Calculated properties

At the GGA-PBEsol level, the (101) surface of ScTi2Ru3 (P4/mmm) (11.7 Å film) shows a specific surface energy of 2.78 J m⁻².